First-principles data

H₃O⁺-assisted aqueous reaction of HF with the low-k SiOCH model cluster Si(CH₃)(OH)₂-OSiH₃ that breaks the Si–O bond, microsolvated by 3 additional H2O, c(preassociated etchant) = 1 mol/L, associative path
functional: ωB97M-V/SMD//B3LYP-D4
remark: this method missed its lab check
Gibbs energy change ΔG for forming the prereaction complex from the separated reactants at 25 °C: 26.6 kJ mol⁻¹
first transition-state Gibbs energy referenced to infinitely separated reactants (silicon–fluorine bond formation and 3 hydrogen transfers, 25 °C): 62.9 kJ mol⁻¹
free-energy difference at 25 °C (first intermediate, an adduct, minus separated reactants): 21.7 kJ mol⁻¹
Gibbs free energy of the second transition state (H transfer) relative to the separated reactants at 25 °C: 49.2 kJ mol⁻¹
free energy of intermediate 2 (an adduct) with respect to the isolated reactants at 25 °C: 45.9 kJ mol⁻¹
G(product complex) − G(separated reactants) at 25 °C: 5.7 kJ mol⁻¹